First-principles data

With PET-OMAD-S (machine-learned potential), we obtain for a free-standing 2D crystal of S2TaTe2W a formation energy from the elements of -0.56 eV per atom.
Calculations on As3GaIn3N (Pmm2, #25) with r²SCAN yield a formation energy from the elements of -0.18 eV per atom.
Calculations on CuRh (Pmma, #51) with MACE-MPA-0 (machine-learned potential) yield a formation energy from the elements of 0.10 eV per atom.
With SevenNet-0 (machine-learned potential), we obtain for VPtNi (C2/c) a formation energy from the elements of -0.46 eV per atom.
Calculations on Cd3Cu2MgO6 (P4mm, #99) with rVV10 yield a formation energy from the elements of -0.99 eV per atom.
Calculations on Lu2InGaO6 (P-6m2) with SevenNet-0 (machine-learned potential) yield a formation energy from the elements of -2.71 eV per atom.
Calculations on a free-standing 2D crystal of GeSe4Sn with GGA-PBEsol yield a formation energy from the elements of -0.22 eV per atom.
With SevenNet-0 (machine-learned potential), we obtain for CuRu (P4/mmm, #123) a formation energy from the elements of 0.29 eV per atom.
With GGA-PBEsol, we obtain for SnSrHf2O6 (Pmm2) (remark: doubtful: it includes the strain energy of another functional's geometry) a formation energy from the elements of -3.08 eV per atom.
Calculations on BiSbSe2Te (R3m, #160) with PET-OMat-S+D3(BJ) (machine-learned potential) yield a formation energy from the elements of -0.28 eV per atom.
Calculations on InGaN2 (F-43m) with PET-MAD-S 1.6 (machine-learned potential) yield a formation energy from the elements of -0.31 eV per atom.
With PET-OMAD-S (machine-learned potential), we obtain for C2GeSn3 (I-4m2, #119) a formation energy from the elements of 0.67 eV per atom.
When NiSi (Pnma) is measured, the formation enthalpy is -85.3 kJ/mol (298 K). Calculations on B20 NiSi (P213) with DFT-LDA yield a formation energy from the elements of -0.51 eV per atom.
With GGA-PBEsol, we obtain for Al6As5GaSb2 (R3m, #160) a formation energy from the elements of -0.30 eV per atom.
Calculations on InAuO (Cmme) with GGA-PBEsol yield a formation energy from the elements of -0.26 eV per atom.
With r²SCAN, we obtain for C4HfNb2Ti (R3m, #160) a formation energy from the elements of -0.91 eV per atom.